| Crystal | Space group | Functional | States at the Fermi level [per eV per atom] |
|---|---|---|---|
| FeRuRh6 | P4/mmm | r2SCAN meta-GGA | 0.83 |
| MgRhGa | P-62m | r2SCAN meta-GGA | 0.35 |
| SrCuAgSi2 | I-4m2 | r2SCAN meta-GGA | 0.31 |
| HfTiN | P3m1 | r2SCAN meta-GGA | 0.84 |
| NiP4 | C2/m | r2SCAN meta-GGA | 0.52 |
| Cr2Ni9Ir | P-1 | r2SCAN meta-GGA | 1.17 |
| Ba2CuAu6Ge | R-3m | r2SCAN meta-GGA | 0.42 |
| SrMgN | Cmcm | r2SCAN+rVV10 | 0.29 |